## wurtzite ZnO (P63mc), P on O's site, charge -1
DFT-PBEsol results
d(P–Zn) for the 3 closest Zn atoms: 2.19 angstrom
spring constant along the P–Zn axis for each of the 3 nearest Zn atoms: 10.0 eV/Å²
d(P–Zn) for the 4th nearest Zn atom: 2.21 angstrom
P–Zn stretching force constant for the 4th nearest Zn atom: 9.0 eV/Å²